Calculated properties

hexagonal Mo₂GaC(0001)/monoclinic ZrS₃(001) Schottky contact
functional: r2SCAN+rVV10 with HSE06 band edges
remark: this method failed a lab check: a barrier's change between two metals on one substrate
Schottky barrier Φn: 0.03 eV
Schottky barrier Φp: 1.94 eV

ScPt3 on AlN(000-1)
functional: r2SCAN with HSE06 band edges
remark: this method failed its lab check
Schottky barrier Φn: 2.47 eV
Schottky barrier Φp: 3.14 eV